DFT results

At the PBEsol level, the (1 0 0) surface plane of orthorhombic calcium diantimonide (CaSb2) (space group No. 63) (9.1 Å slab) shows a density of states within about 0.2 eV of the Fermi level of 0.452 states/eV per atom.
According to r2SCAN, TaVC (space group P3m1) has a density of states within about 0.2 eV of the Fermi level of 0.317 states/eV per atom and a mean Fermi velocity of 2.931 10⁵ m/s.
At the PBEsol level, the (0 1 0) surface plane of orthorhombic nickel monosilicide (NiSi) (space group No. 59) (13.1 Å slab) shows a density of states within about 0.2 eV of the Fermi level of 0.317 states/eV per atom.
According to PBE, the (1 1 0) surface plane of Heusler ScCu2In (space group No. 225) (8.9 Å slab) has a density of states within about 0.2 eV of the Fermi level of 0.572 states/eV per atom.